Calculated properties

We ran HSE06 on the V_O + 2H defect close to the orthorhombic HfO2(100)/amorphous SiO2 interface (located 0.3 Å inside the orthorhombic HfO2 layer from interface 1) (remark: one site in one model; this method missed its lab check) and found that its isotropic Si-29 hyperfine coupling constant of the atom with the largest spin density, charge state +1 is -432.6 MHz.